First-principles data

TaNbTe8 (space group P422); PET-MAD-S 1.6 (machine-learned potential); VRH shear modulus G 19.14 GPa; E_Hill 46.97 GPa; second-order elastic constant C11 70.73 GPa; second-order elastic constant C12 8.22 GPa; second-order elastic constant C13 5.36 GPa; second-order elastic constant C33 79.01 GPa